Simulation summary

1. rhombohedral YOF, Cr interstitial defect: r2SCAN (remark: this charge state isn't settled; may be far off, from a poor partition) Bader charge of the Cr atom (defect charge -2) 0.72 e